DFT results

[DD-RSH-CAM] B-tantalum(V) oxide, Bi-for-Ta substitution: distance from the Bi atom to its nearest neighbour, O (charge -2) = 2.10 Å, displacement of the Bi atom from the lattice site (charge -2) = 0.15 Å
[optB88-vdW//rev-vdW-DF2] CH2N* dissociation to CH2* + N* on the IrAl(110) surface exposing both Al and Ir (remark: not checked against measurements): reaction energy (each species adsorbed separately) = 0.82 eV
[r2SCAN+rVV10] free-standing (100) slab of monoclinic (P21/c) Hf0.5Zr0.5O2 with 6 cation layers, Hf and Zr ordered on alternate planes, bare 2×1 slab (remark: not checked against measurements): mean bond length in cation layer 1 (counted from the surface, mean of both faces) = 2.078 Å, mean bond length in cation layer 2 (counted from the surface, mean of both faces) = 2.130 Å, mean bond length in cation layer 3 (counted from the surface, mean of both faces) = 2.135 Å
[r2SCAN with HSE06 band edges] α-aluminium oxide [R-3c, rhombohedral], Hf-for-Al substitution (remark: a charge may not be stable; this method missed its lab check): lowest stable charge = -2 e
[PBEsol on r2SCAN geometries] titanium monocarbide (TiC) [Fm-3m, cubic], Co-for-C substitution (remark: not checked against measurements): solution energy (against bulk Co and diamond) = 3.87 eV
[r²SCAN] amorphous mixed oxide of indium, gallium and zinc in the atomic proportions 4:2:3, In atom (with a share of the trapped electrons; neighbours O at 2.08, 2.19, 2.20 and 2.34 Å; nearest metal In at 2.81 Å; 2.25 Å from the defect) at an O vacancy (charge 0; the missing O was bonded to 4 In; nearest metals In at 2.2 Å, In at 2.2 Å, In at 2.4 Å, In at 2.4 Å and In at 3.1 Å) (remark: such values missed their lab check, which had only other elements; a learned potential made the glass): quadrupole coupling C_Q of ¹¹⁵In = -299 MHz, field-gradient asymmetry η = 0.87
[LAK ΔSCF on r2SCAN geometries] a-GaZnO (Ga:Zn = 2:1), O atom (neighbours Ga at 1.80 Å (which has 4 O), Ga at 1.85 Å (4 O), Zn at 2.00 Å (4 O); 3.36 Å from the defect) at an O vacancy (charge +2; the missing O was bonded to 2 Ga and 1 Zn; nearest metals Zn at 2.6 Å, Ga at 2.9 Å, Ga at 3.0 Å, Ga at 3.1 Å and Ga at 3.2 Å) (remark: not checked against measurements; a learned potential made the glass; without the cell's charged background, about 0.2 eV higher per unit of positive charge): core-level O 1s binding-energy shift (relative to its element's mean in the defect-free film) = 0.10 eV
[r2SCAN + spin-orbit coupling] WC-type zirconium monotelluride, crystal structure from r2SCAN (remark: its Fermi surface is small, so slight doping could change this greatly): mean Fermi velocity = 3.28 ×10⁵ m/s
[LAK + Landauer transport] Σ33 (441)[1-10] symmetric tilt grain boundary in fcc Al (remark: the same calculation in r2SCAN missed its lab check): specific resistance = 0.343 fΩ m², mean electron reflection probability = 31.5 %, Landauer conductance per area = 0.9186 ×10¹⁵ S/m²
[PBEsol + Landauer transport] interstitial nitrogen in the (112)[1-10] symmetrical tilt boundary of θ-phase CuAl2, 1.21 solutes per nm² of boundary (remark: the same calculation in r2SCAN missed its lab check on pure metals' clean boundaries; may include another fault beside the boundary; a lower structure may exist; the solute hardly binds there; the solute's site lies off the boundary plane; may not be converged): specific resistance added to the clean boundary's = 0.172 fΩ m², specific resistance = 0.688 fΩ m², mean electron reflection probability = 41.4 %, Landauer conductance per area = 0.6021 ×10¹⁵ S/m²
[CCSD(T)//ωB97X-D3(BJ)] H⁻ + S(O)H⁺ ion-pair channel of gas-phase S(O)H2 under electron impact (remark: not checked against measurements): thermochemical threshold energy at 0 K = 11.59 eV
[HSE] cubic diamond (carbon), substitutional W impurity, energetically preferred configuration in each charge state: transition level above valence band (0/-1) = 4.27 eV, pressure coefficient of the transition level's height above the valence band (0/-1) = 1 meV/GPa, pressure coefficient of the transition level's depth below the conduction band (0/-1) = 4 meV/GPa
[PBEsol ΔSCF on r2SCAN+rVV10 geometries] pristine Rh(111), F atom (bonded to W; one of 3 alike) of intact adsorbed WF6, surface concentration Γ = 1.01 nm⁻² (remark: not checked against measurements): core-level F 1s binding-energy shift (relative to F bonded to W in gaseous WF6, after adding the adsorbate-free surface's work function) = -4.36 eV
[scalar-relativistic ωB97M-V] an isolated pair of neutral Ge and Xe atoms, lowest electronic state found, classical scattering by the repulsive part of the potential, by centre-of-mass energy (remark: not checked against measurements): momentum-transfer cross section (at 100 eV) = 5.09 Å², momentum-transfer cross section (at 300 eV) = 3.10 Å², momentum-transfer cross section (at 1000 eV) = 1.71 Å², momentum-transfer cross section (at 3000 eV) = 0.892 Å²
[optB88-vdW//r2SCAN+rVV10] a-SiO2 with a surface OH coverage of 4.1 per nm², reaction O-H* + HfCl4 → O-HfCl3* + HCl at a full inhibitor layer of trimethoxy(propyl)silane (bound by Si(nPr)(OMe)3 + H* → SiC5H13O2* + CH4O; 2.8 per nm²), less one molecule per cell,, 1.45 nm² periodic slab model (remark: not checked against measurements; one patch of a glass that a learned potential made; the slab has a lower form): reaction energy (from the separated reactants to the adsorbed products) = -1.29 eV
[harmonic transition-state theory on RPBE//rev-vdW-DF2] the reaction SiH2F* → SiH2* + F* on Ni/Si-terminated NiSi(111): log10 of the forward rate constant in s⁻¹ (200 °C) = 5.0, log10 of the forward rate constant in s⁻¹ (300 °C) = 6.3, log10 of the forward rate constant in s⁻¹ (400 °C) = 7.2, log10 of the backward rate constant in s⁻¹ (300 °C, per site at unit coverages) = 2.8
[PBEsol ΔSCF on r2SCAN+rVV10 geometries] bare C54-TiSi2(001), C atom (in C8H21N2Si; bonded to 3 H and C; one of 6 alike) of reacted SiH2(NHtBu)2 (split into C8H21N2Si (on Si and Ti) and H (on Si)), coverage 0.64 per nm² (remark: its lab check passed, but had no case like this; the thin slab distorts; the surface is metastable, as it has a lower form; other products may be lower; the hole is probably overscreened in this small cell): core-level C 1s binding energy (from the Fermi level, calibrated to one measured line) = 285.22 eV
[transition-state theory on r2SCAN+rVV10] bare Ru(0001) surface, reaction CHO2* → H* + CO2 at a full inhibitor layer of HCOOH (bound by HCOOH → CHO2* + ½ H2; 7.6 per nm²), 1.57 nm² periodic slab model (remark: this method missed its lab check on layers' densities and losses; a higher saddle may lie on the way): Arrhenius activation energy of the forward reaction (250 °C) = 0.81 eV, log10 of the prefactor of the forward reaction in s⁻¹ (250 °C) = 13.2, log10 of the rate constant of the forward reaction in s⁻¹ (250 °C) = 5.4, log10 of the reverse rate constant in s⁻¹ (250 °C) = 12.8
[ωB97X-D3(BJ)] gaseous ZnEtI⁻, doublet, anion of: ethyliodozinc: Zn-C distance (center to ligand) = 2.044 Å, Zn-I distance = 2.676 Å, C-Zn-I angle = 113 degrees
[GGA-PBEsol] anatase-phase TiO2 in which 1 Ga and 1 Sb replace Ti atoms in a cell of 8 formula units, most stable configuration found, cell and ions fully relaxed, P-42m symmetry, ideal anatase axes (a ≤ b) (remark: not checked against measurements): lattice constant a = 3.775 Å, lattice constant b = 3.775 Å, lattice constant c = 9.766 Å, volume per formula unit = 34.79 Å³
[r²SCAN] calcium-doped tetragonal HfO2 (space group P42/nmc) with Ca on 6.25% of its cation sites and compensating vacancies on 3.12% of its O sites, in-plane lattice fixed to the polar phase's (001) plane at -2% biaxial strain, most stable orientation of this phase, one Hf30Ca2O62 special quasirandom structure (remark: not checked against measurements; the tetragonal cell is distorted, and is tetragonal only on average): shortest edge of the pseudocubic cell = 4.933 Å, middle edge of the pseudocubic cell = 5.152 Å, longest edge of the pseudocubic cell = 5.157 Å
[LAK on r2SCAN geometries] amorphous mixed oxide of indium, gallium and zinc in the atomic proportions 10:1:1, In atom (neighbours O at 2.04, 2.08, 2.19, 2.21 and 2.23 Å; nearest metal Ga at 3.11 Å; 4.12 Å from the defect) at interstitial H (charge 0; as H on metal; nearest metals Zn at 1.7 Å, In at 2.2 Å, In at 2.8 Å, In at 3.0 Å and Ga at 3.2 Å) (remark: a learned potential made the glass; the structure isn't a minimum in HSE06; this form is never the stable one in HSE06): net s spin on the atom (in its PAW sphere) = -0.003 electrons, net p spin on the atom (in its PAW sphere) = 0.000 electrons, net d spin on the atom (in its PAW sphere) = 0.004 electrons
[r2SCAN-D4//ωB97X-D3(BJ)] gas-phase dissociation SiH3(dmp) → SiH2(dmp) + H, dmp: 3-dimethylaminopropyl (remark: not checked against measurements): bond dissociation energy at 0 K = 3.61 eV
[r2SCAN + spin-orbit coupling + Boltzmann transport with a constant mean free path] ZrNiAl-type ScRuSi, crystal structure from r2SCAN (remark: not checked against measurements): transverse orbital magnetoresistance Δρ/ρ (averaged over three axes, with field times mean free path at 100 T nm) = 1.3 %, transverse orbital magnetoresistance Δρ/ρ (averaged over three axes, with field times mean free path at 1000 T nm) = 51 %, longitudinal orbital magnetoresistance Δρ/ρ (averaged over three axes, with field times mean free path at 100 T nm) = 0.78 %, longitudinal orbital magnetoresistance Δρ/ρ (averaged over three axes, with field times mean free path at 1000 T nm) = 27 %
[r2SCAN on r2SCAN+rVV10 geometries] bare (100) face of MgO, C atom (in C3H9Si; bonded to 3 H and Si; one of 3 alike) of the adsorbed product of the step SiMe3(NMe2) → SiMe3* + NMe2*, surface concentration Γ = 0.71 nm⁻² (remark: the product may have lower forms): Bader charge of C (ground state) = -0.81 e, Bader charge of C (with the core hole, counting its charge) = -1.44 e, adsorbate's gain of Bader electrons with the core hole (which overstates the charge transfer) = 0.12, range of the initial-state C 1s shifts over the like atoms (highest less lowest) = 0.05 eV
[rev-vdW-DF2] 4-layer stack of InSe in AbbA CaaC AccA CaaC stacking, stacking notation starts at the bottom, capitals mark anions (remark: not checked against measurements): mean electrostatic potential at layer 2's atoms minus layer 1's (from the bottom) = 27.9 mV, mean electrostatic potential at layer 3's atoms minus layer 2's (from the bottom) = -3.9 mV, mean electrostatic potential at layer 4's atoms minus layer 3's (from the bottom) = -20.2 mV
[ωB97M-V//ωB97X-D3(BJ)] gas-phase ion-pair formation e⁻ + ZnMe(OAc) → ZnMe⁺ + OAc⁻ + e⁻ (remark: not checked against measurements): thermochemical threshold energy at 0 K = 8.64 eV
[scalar-relativistic CCSD(T)] an isolated pair of neutral N and Lu atoms, lowest electronic state found, head-on collision, by centre-of-mass energy (remark: not checked against measurements; less sure, as one determinant describes the pair poorly): distance of closest approach (at 1 eV) = 1.429 Å, distance of closest approach (at 3 eV) = 1.367 Å, distance of closest approach (at 10 eV) = 1.231 Å, distance of closest approach (at 30 eV) = 1.054 Å
[PBE0-D3(BJ) on r2SCAN+rVV10 geometries] amorphous Hf2Si2O5N2 network, reaction Si-N + NH3 → Si-NH2 + H-N of one molecule with one Si-N bond, at one 1.78 Å bond picked for a low transition state and for a low product, with the attacked Si bonded to 3 O and 1 N, and the leaving N to 3 Si at angles of 116° and 120° to the bond (remark: not checked against measurements; a learned potential made the glass; the search is unsure in glasses with a metal): energy of the molecule beside the bond before it reacts (relative to the free gas and the empty glass) = -0.24 eV
[ωB97M-V/C-PCM//B3LYP-D4] the aqueous cleavage of the Si-O bond of SiF3-OAs(OH)2 (a cluster model of arsenic-doped oxide) by HF, 3 further explicit waters, etchant at 1 mol/L, associative path (remark: this method missed its lab check): Gibbs energy of the fifth transition state relative to the separated reactants (Si-O breaks, 25 °C) = 23.3 kJ/mol, Gibbs energy of the product complex relative to the separated reactants (25 °C) = -4.9 kJ/mol
[RPBE//r2SCAN+rVV10] clean Si(001)-2×1, neutral In atom on Si's site, 2.36 nm² cell (remark: r2SCAN+rVV10 missed its lab check; includes a rearrangement of the surface; may include the trapping of the dopant's carrier): segregation energy from the ninth atomic layer to the fourth atomic layer (under a dimer row) (negative if favourable) = -0.77 eV
[HSE] S_Se in free-standing monolayer 1T-ZrSe2: most stable charge with Fermi level in mid gap = 0.00 e, only stable charge = 0.00 e